First-principles data

V_O + F near the interface of a-Al₂O₃ on a-In₃GaZn₂O₈, a-In₃GaZn₂O₈ side of interface 1, d = 2.6 Å; r2SCAN (remark: one site in one model; the defect moves or rebonds away from this site; a lower structure may be missing; not checked against measurements); binding energy (positive if bound) relative to interstitial F 5.9 Å into the amorphous In3GaZn2O8 (Fermi level at the VBM of amorphous In3GaZn2O8) 1.57 eV; binding energy (positive if bound) relative to interstitial F 5.9 Å into the amorphous In3GaZn2O8 (Fermi level at mid-gap of amorphous In3GaZn2O8) 1.57 eV; binding energy (positive if bound) relative to interstitial F 5.9 Å into the amorphous In3GaZn2O8 (Fermi level at the CBM of amorphous In3GaZn2O8) 1.57 eV